With r2SCAN, we obtain for Mg in Cu at 800 K a free energy of segregation to grain boundaries of -0.442 eV, a segregation energy at the deepest site of -0.618 eV and a volume added per dissolved atom of 5.38 Å³. With r2SCAN, we obtain for nickel containing dissolved tin at 600 kelvin a free energy of segregation to grain boundaries of -0.734 eV, a segregation energy at the deepest site of -1.01 eV and a volume added per dissolved atom of 8.63 Å³. With r2SCAN, we obtain for silver containing dissolved boron at 700 kelvin a free energy of segregation to grain boundaries of -0.304 eV, a segregation energy at the deepest site of -0.742 eV and a volume added per dissolved atom of 11.0 Å³. Calculations on silver containing dissolved arsenic at 800 kelvin with r2SCAN yield a free energy of segregation to grain boundaries of -0.157 eV, a segregation energy at the deepest site of -0.535 eV and a volume added per dissolved atom of 1.90 Å³. Calculations on Ga in Cu at 600 K with r2SCAN yield a free energy of segregation to grain boundaries of -0.226 eV, a segregation energy at the deepest site of -0.296 eV and a volume added per dissolved atom of 2.93 Å³. Calculations on copper containing dissolved calcium at 650 kelvin with r2SCAN yield a free energy of segregation to grain boundaries of -1.33 eV, a segregation energy at the deepest site of -1.51 eV and a volume added per dissolved atom of 14.2 Å³. With r2SCAN, we obtain for copper containing dissolved nickel at 500 kelvin a free energy of segregation to grain boundaries of -0.033 eV, a segregation energy at the deepest site of -0.027 eV and a volume added per dissolved atom of -1.34 Å³. With r2SCAN, we obtain for silver containing dissolved lead at 700 kelvin a free energy of segregation to grain boundaries of -0.283 eV, a segregation energy at the deepest site of -0.535 eV and a volume added per dissolved atom of 10.4 Å³. Calculations on nickel containing dissolved zinc at 600 kelvin with r2SCAN yield a free energy of segregation to grain boundaries of -0.206 eV, a segregation energy at the deepest site of -0.260 eV and a volume added per dissolved atom of 1.91 Å³. With r2SCAN, we obtain for nickel containing dissolved tantalum at 750 kelvin a free energy of segregation to grain boundaries of -0.520 eV, a segregation energy at the deepest site of -0.629 eV and a volume added per dissolved atom of 6.73 Å³. With r2SCAN, we obtain for nickel containing dissolved calcium at 850 kelvin a free energy of segregation to grain boundaries of -1.47 eV, a segregation energy at the deepest site of -1.68 eV and a volume added per dissolved atom of 11.5 Å³. Calculations on aluminum containing dissolved calcium at 500 kelvin with r2SCAN yield a free energy of segregation to grain boundaries of -1.18 eV, a segregation energy at the deepest site of -1.44 eV and a volume added per dissolved atom of 17.4 Å³. With r2SCAN, we obtain for copper containing dissolved silicon at 500 kelvin a free energy of segregation to grain boundaries of -0.423 eV, a segregation energy at the deepest site of -0.515 eV and a volume added per dissolved atom of 0.768 Å³. Calculations on copper containing dissolved tin at 550 kelvin with r2SCAN yield a free energy of segregation to grain boundaries of -0.613 eV, a segregation energy at the deepest site of -1.01 eV and a volume added per dissolved atom of 10.6 Å³. Calculations on aluminum containing dissolved lithium at 600 kelvin with r2SCAN yield a free energy of segregation to grain boundaries of -0.195 eV, a segregation energy at the deepest site of -0.215 eV and a volume added per dissolved atom of 0.277 Å³. Calculations on copper containing dissolved oxygen at 600 kelvin with r2SCAN yield a free energy of segregation to grain boundaries of -0.838 eV, a segregation energy at the deepest site of -1.21 eV and a volume added per dissolved atom of 11.5 Å³. Calculations on copper containing dissolved iridium at 450 kelvin with r2SCAN yield a free energy of segregation to grain boundaries of -0.126 eV, a segregation energy at the deepest site of -0.261 eV and a volume added per dissolved atom of 3.79 Å³.